Within r2SCANh, Ba3Cr2O8 [No. 166] (remark: in its own antiferromagnetic order) is found to have a net magnetic moment μ of 0.0 μB/atom.